HSE06@PBE run on ordered Hf0.5Zr0.5O2 in Pc, (010)-oriented surface, 5.0 Å slab finished: electron affinity = 3.21 eV
DFT-LDA run on Cd3Hg2STe4 in Cm finished: calculated band gap = 0.00 eV